Computed values

| crystal | space group | system | theory | remark | result |
|---|---|---|---|---|---|
| α-Tl (11-20) surface | - | slab thickness = 8.6 Å | GGA-PBEsol | doubtful | electronic DOS in a window of about ±0.2 eV centered on the Fermi energy 0.442 states/eV per atom |
| MoW (100) surface | #65 | slab thickness = 9.5 Å | GGA-PBE | - | electronic DOS in a window of about ±0.2 eV centered on the Fermi energy 1.037 states/eV per atom |
| alpha-Sc (10-10) surface | - | slab thickness = 14.4 Å | r2SCAN+rVV10 | - | electronic DOS in a window of about ±0.2 eV centered on the Fermi energy 1.752 states/eV per atom |
| NiAs-type VP (10-10) surface | - | slab thickness = 10.7 Å | WC | - | electronic DOS in a window of about ±0.2 eV centered on the Fermi energy 0.877 states/eV per atom |
| 4H-Cu (0001) surface | #194 | slab thickness = 18.7 Å | GGA-PBEsol | - | electronic DOS in a window of about ±0.2 eV centered on the Fermi energy 0.329 states/eV per atom |
| tetragonal MoO2 (100) surface | - | slab thickness = 9.3 Å | GGA-PBE | - | electronic DOS in a window of about ±0.2 eV centered on the Fermi energy 0.791 states/eV per atom; DOS spin polarization near E_F 13.93 %; largest single-site spin moment (m_max) 1.101 μ_B |
| V2CP MAX phase | P63/mmc | (11-20) surface, 7.6 Å film | GGA-PBEsol | - | electronic DOS in a window of about ±0.2 eV centered on the Fermi energy 0.842 states/eV per atom |
| Co2NiSi6 | Immm | (100) surface, 3.8 Å film | vdW-DF-cx | - | electronic DOS in a window of about ±0.2 eV centered on the Fermi energy 0.543 states/eV per atom |